- LaIrGa (P-62m, #189): r2SCAN average Bader volume of La 20.4 Å3, average Bader volume of Ir 25.6 Å3, average Bader volume of Ga 16.6 Å3
- Mn$_{2}$Pd$_{9}$Bi (P4/mmm, #123): r2SCAN average Bader volume of Mn 11.0 Å3, average Bader volume of Pd 16.4 Å3, average Bader volume of Bi 18.2 Å3
- SrMo$_{4}$O$_{12}$ (Im-3m, #229): r²SCAN+U average Bader volume of Sr 14.5 Å3, average Bader volume of Mo 8.8 Å3, average Bader volume of O 14.1 Å3
- TaNbIr$_{2}$Sn$_{2}$ (Pm, #6): r2SCAN average Bader volume of Ta 15.4 Å3, average Bader volume of Nb 15.1 Å3, average Bader volume of Ir 24.6 Å3, average Bader volume of Sn 19.7 Å3
- Hf$_{4}$CS$_{5}$ (C2/m, #12): r2SCAN average Bader volume of Hf 12.2 Å3, average Bader volume of C 15.7 Å3, average Bader volume of S 24.7 Å3
- Ti$_{2}$MnAg (P4/mmm, #123): r2SCAN average Bader volume of Ti 11.0 Å3, average Bader volume of Mn 17.0 Å3, average Bader volume of Ag 21.5 Å3
- Ba2ScPt4Sn3 (P-4m2): r2SCAN average Bader volume of Ba 25.6 Å3, average Bader volume of Sc 12.7 Å3, average Bader volume of Pt 28.2 Å3, average Bader volume of Sn 21.7 Å3
- BaHg(SeO4)2 (R-3): r2SCAN average Bader volume of Ba 24.1 Å3, average Bader volume of Hg 18.1 Å3, average Bader volume of Se 8.4 Å3, average Bader volume of O 15.1 Å3
- LaGaSn (P3m1, #156): r2SCAN average Bader volume of La 24.8 Å3, average Bader volume of Ga 23.9 Å3, average Bader volume of Sn 32.7 Å3
- Ag$_{3}$FePd$_{3}$O$_{8}$ (C2/m, #12): r²SCAN+U average Bader volume of Ag 22.3 Å3, average Bader volume of Fe 8.0 Å3, average Bader volume of Pd 11.8 Å3, average Bader volume of O 12.0 Å3
- Na$_{4}$Sc$_{3}$MoO$_{8}$ (R-3m, #166): r²SCAN+U average Bader volume of Na 7.8 Å3, average Bader volume of Sc 8.3 Å3, average Bader volume of Mo 12.8 Å3, average Bader volume of O 14.7 Å3
- Sr$_{2}$ScZrO$_{6}$ (C2/m, #12): r2SCAN average Bader volume of Sr 16.8 Å3, average Bader volume of Sc 8.1 Å3, average Bader volume of Zr 9.8 Å3, average Bader volume of O 14.5 Å3
- Y2Ru2O7 (Fd-3m): r2SCAN average Bader volume of Y 12.0 Å3, average Bader volume of Ru 11.1 Å3, average Bader volume of O 12.1 Å3
- ZrCoAl$_{4}$ (Pmma, #51): r2SCAN average Bader volume of Zr 16.7 Å3, average Bader volume of Co 29.9 Å3, average Bader volume of Al 11.9 Å3
- NaLiPdF$_{5}$ (C2/c, #15): r2SCAN average Bader volume of Na 9.5 Å3, average Bader volume of Li 3.0 Å3, average Bader volume of Pd 12.2 Å3, average Bader volume of F 16.4 Å3
- K$_{5}$Pb$_{3}$As$_{3}$ (Pnma, #62): r²SCAN+rVV10 average Bader volume of K 24.1 Å3, average Bader volume of Pb 39.9 Å3, average Bader volume of As 46.6 Å3